Calculated properties

Crystal, Case, Method, Remark, Result
a-InGaO (In:Ga = 2:1), "In atom (bonded to 7 O; to 6 O without the defect; 2.71 Å from the defect) at an O vacancy holding two H (charge +2; as one H on metal and a hydroxyl; the missing O was bonded to 2 In and 2 Ga; nearest metals Ga at 1.9 Å, In at 2.2 Å, In at 2.3 Å, Ga at 3.3 Å and Ga at 3.5 Å)", LAK on r2SCAN geometries, "such values missed their lab check, which had only other elements; a learned potential made the glass", ¹¹⁵In nuclear quadrupole coupling constant (C_Q) 157 MHz
SrTiO3 in the amorphous state, "reaction Sr-O + NH3 → Sr-NH2 + H-O of one molecule with one Sr-O bond, at one 2.5 Å bond picked as typical, with the attacked Sr bonded to 8 O, and the leaving O to 1 Ti and 4 Sr at angles of 87°, 95°, 104° and 105° to the bond", PBE0-D3(BJ) on r2SCAN+rVV10 geometries, not checked against measurements; a learned potential made the glass; other bonds change too; the search is unsure in glasses with a metal, reactant complex energy with respect to the isolated molecule and the empty glass 0.26 eV
"CH2CHCHCCH2 adsorbed on the Al/Cu-terminated (001) surface of η2-CuAl, indexed with b < c < a", -, r2SCAN+rVV10//rev-vdW-DF2, the same calculation in rev-vdW-DF2 missed its lab check, ΔE_ads (negative for stable adsorption) -2.61 eV; energy of formation from CH4(g) and H2(g) 5.39 eV
"initially bare Al(110), then modified (added Cl: 4.4 per nm²)", "recoil ejection of Cl from the surface, kick along the outward normal to the Cl atom, which has 1 Cl-Al bond to the surface and is outermost, 0.90 nm² cell at 0 K", r2SCAN molecular dynamics, this method missed its lab check on differences between elements' cohesive energies, energy threshold for recoil-induced ejection (E_thr) 4.96 eV; threshold recoil energy normalized to the frozen-atom removal energy 1.31
α-alumina, "La_Al-La_Al complex, charge 0, atom: O with 4 Al at 1.89 to 2.12 Å and 1 La at 2.85 Å, 2.8 Å from the defect", PBEsol ΔSCF on r2SCAN geometries, such values missed their lab check, ΔE_B(O 1s) relative to the perfect crystal 0.25 eV
"acetic acid adsorbed on bare Si(111), with adatoms and rest atoms (2×2)", "coverage 0.65 per nm², reacted: 1 of its O on 1 Si, 1 of its C on 1 Si, inserted into a surface bond, and in the surface 1 Si-Si bond opened", ωB97M-V//r2SCAN+rVV10, the same calculation in r2SCAN+rVV10 missed its lab check; other products may be lower, reactive adsorption energy from the gas (negative if exothermic) -1.65 eV
beta-gallium oxide, "Pd_Ga, charge 0, spin 1/2, on the Ga site with 6 O at a mean 2.00 Å, about C1 symmetry, nucleus: O with 2 Ga at 1.81 to 1.89 Å and 1 Pd at 2.17 Å, 2.17 Å from the atom with the most spin", r2SCAN on HSE06 geometries, in a test radical the isotropic part was over 25% off the all-electron value, isotropic hyperfine interaction with the oxygen-17 nucleus -96.4 MHz; ¹⁷O anisotropic HFCC A_aniso (A∥ = A_iso + 2A_aniso) -26.5 MHz
"hydroxylated m-HfO2(-111) surface (OH coverage: 2.3 nm⁻² terminal, 2.3 nm⁻² bridging)", "band of the bend of OH bonded to two Hf (mixed with the symmetric Hf-O stretch of OH bonded to two Hf; antisymmetric Hf-O stretch of O bonded to four Hf; the 7th highest in wavenumber of 7 such; one mode per cell) at the reacting site before the step O-H* + O-Hf(OH)3* → (O)2Hf(OH)2* + H2O (earlier: HfCl4 binds at O-H and loses Cl as HCl, then H2O replaces the grafted group's Cl with OH, releasing HCl (three times)), 1.3 nm² cell", GGA-PBEsol, "not checked against measurements; less sure, as it couples to atoms that were held", IR intensity per cell with the field normal to the surface 0.3 km/mol